Calculated properties

We ran LAK on r2SCAN geometries on an O atom (neighbours Ga at 1.95 Å (which has 5 O), In at 2.17 Å (6 O), In at 2.19 Å (5 O), In at 2.20 Å (4 O); 3.11 Å from the defect) at an O vacancy holding one H (charge 0; as H on metal; the missing O was bonded to 1 In, 1 Ga and 1 Zn; nearest metals Zn at 2.1 Å, Ga at 2.2 Å, In at 2.3 Å, Zn at 2.8 Å and In at 3.0 Å) in InGaZnO4 (amorphous, low density, 5.24 g/cm³) (remark: a learned potential made the glass; this form is never the stable one in HSE06) and found that its s-channel spin population in the atom's projector augmented-wave sphere is 0.008 electrons and its α minus β p-electron population in the atom's PAW sphere is 0.052 electrons.